First-principles data

compound & system & functional & mean anion displacement relative to the cations [angstrom] & Z* of an anion averaged over its travel [e] \\
\hline
polar Pca2₁ ZrO2 containing Ga on 6.25% of cation sites together with compensating O-site vacancies on 1.56% of O sites & (001) film at -1% biaxial strain, one quasi-random Zr30Ga2O63 cell, uniform polarization reversal with the polar and spacer layers swapping roles & r2SCAN+rVV10 & 0.488 & -2.01 \\
polar Pca2₁ ZrO2 containing In on 6.25% of cation sites together with compensating O-site vacancies on 1.56% of O sites & (111) film at 0% biaxial strain, one quasi-random Zr30In2O63 cell, uniform polarization reversal through the tetragonal structure & r2SCAN+rVV10 & 0.543 & -1.97 \\
polar orthorhombic (Pca21) Hf0.5Zr0.5O2 with Pr on 6.25% of the cation sites and compensating vacancies on 1.56% of the O sites & stress-free, one quasi-random Hf15Zr15Pr2O63 cell, uniform polarization reversal with the polar and spacer layers swapping roles & r2SCAN+rVV10 & 0.524 & -1.95 \\